Calculated properties

Calculations on a La-on-Y substitution in Y2ScAlO6 [P2_1/c] (1 in every 8 substituted) with HSE06 hybrid DFT yield a computed maximum gap around the Fermi energy of 6.324 eV and a computed E_LUMO − E_HOMO of 6.324 eV.

Calculations on RbLiRhF6 [P312] with r2SCAN meta-GGA yield a unit-cell parameter a of 5.213 Å, a cell parameter along the c axis of 6.213 Å, a mass density of 3.513 g/cm^3, a mean distance to the closest neighbouring atom of 2.029 Å and a minimum interatomic distance of 1.920 Å.

Calculations on the (101) surface plane of Hf5Ru4Zn [P4/mmm] (12.6 Å thick film) with MACE-MPA-0 (machine-learned potential) yield a surface energy per unit area of 2.38 J/m².

With MACE-MPA-0 (machine-learned potential), we obtain for a neutral Nb-on-Mo antisite (next to 3 S and 3 Se) in Nb2Mo3S7Se3 [Cm] (45-atom cell, from the pure elements) (remark: doubtful: it includes the strain energy of another functional's geometry) a defect formation energy of -0.45 eV.